Calculated properties

defect-free bcc W, tensile strain along the normal of (112), 0 K, laterally clamped with no shear, minimum cell that admits no slip by RPBE (remark: not checked against measurements) → ideal tensile strength (ITS, max. normal stress) 46.7 GPa
cubic nickel (Ni) (Fm-3m), under uniaxial tension along [111], all other stress components relaxed by DFT (PBEsol) (remark: this method missed its lab check; in PBEsol an instability sets in before the peak) → theoretical tensile strength, taken at the first true-stress peak 38.9 GPa, ratio of theoretical strength to Young's modulus (σ_th/E) 0.105
cubic zinc monoselenide (ZnSe) (F-43m), under uniaxial tension along [111], all other stress components relaxed by HSE06 on r2SCAN geometries (remark: the same calculation in r2SCAN missed its lab check) → estimated ideal tensile strength σ_ideal at the r2SCAN peak-stress strain 9.60 GPa
tetragonal copper dialuminide (CuAl2) (I4/mcm), C16 structure, uniaxial tension along [110], all other stress components relaxed by RPBE (remark: the same calculation in r2SCAN missed its lab check; the functionals may not fail in the same way; in r2SCAN an instability sets in before the peak) → theoretical tensile strength, taken at the first true-stress peak 11.2 GPa
molybdenum (Mo) (Im-3m), ordered alloy with Be substituting for 1 of 16 Mo atoms, Mo15Be cell in Pm-3m, no net charge, uniaxial-stress tension in [100], other stress components zero by r2SCAN meta-GGA (remark: not checked against measurements; earlier instabilities weren't tested) → theoretical tensile strength, taken at the first true-stress peak 26.6 GPa, critical engineering strain ε_c at peak tensile stress 12.5 %, solute-induced relative change in the host's ideal strength in tension -15.8 %
cubic aluminium arsenide (AlAs) (F-43m), under uniaxial tension along [210], all other stress components relaxed by DFT (PBEsol) (remark: the same calculation in r2SCAN missed its lab check) → theoretical tensile strength, taken at the first true-stress peak 13.6 GPa
ZnS (F-43m), in tension along [111], other stresses relaxed by HSE06 on r2SCAN geometries (remark: the same calculation in r2SCAN missed its lab check) → estimated ideal tensile strength σ_ideal at the r2SCAN peak-stress strain 12.0 GPa
tetragonal tantalum trialuminide (TaAl3) (I4/mmm), D0₂₂, [101] uniaxial-stress tension (transverse and shear stresses zero) by DFT (PBEsol) (remark: the same calculation in r2SCAN missed its lab check) → theoretical tensile strength, taken at the first true-stress peak 19.2 GPa